DFT results

Formula & Method & Shortest bond from adsorbate Al to surface Cu [Å] & Shortest bond from adsorbate Al to surface Al [Å] & Shortest bond from adsorbate N to surface Al [Å] & Shortest bond from adsorbate H to surface Al [Å] & Al-N bond length within the adsorbate [Å] & C-N bond length within the adsorbate [Å] \\
\hline
AlH2(N(CH3)2) adsorbed on Al/Cu-terminated η2-CuAl(001) (axes b < c < a) & rev-vdW-DF2 & 2.56 & 2.69 & 2.00 & 1.71 & 1.98 & 1.49 \\